HISS gives the (11-20) surface of Al4PAsSb2 (space group P3m1) (4.1 Å film) an E_vac − E_VBM of 6.15 eV.
DFT (r2SCAN) predicts that a two-dimensional structure of Mn1 Mo1 O6 Te1 has an E_vac − E_VBM of 6.44 eV.
r²SCAN+D4 predicts that the (110) surface of BaSiF6 (space group Fm-3m) (9.0 Å film) has an E_vac − E_VBM of 7.56 eV.
HSE12 gives the (001) surface of SnGeO4 (space group C2/m) (14.8 Å film) an E_vac − E_VBM of 9.85 eV.
vdW-DF3-opt1 gives the (11-20) surface of CsZnAs (space group P-6m2) (6.3 Å film) an E_vac − E_VBM of 3.56 eV.
HISS predicts that the Mg1 N2 Zr1 (110) surface (space group I41/amd) (4.7 Å film) has an E_vac − E_VBM of 4.30 eV.
DFT (PBEsol) predicts that the Mg2 S1 Te4 Zn3 (11-20) surface (space group R3m) (8.6 Å film) has an E_vac − E_VBM of 5.39 eV.
DFT (r2SCAN) gives the wurtzite magnesium monosulfide (11-20) surface (space group P63mc) (14.1 Å film) an E_vac − E_VBM of 6.75 eV.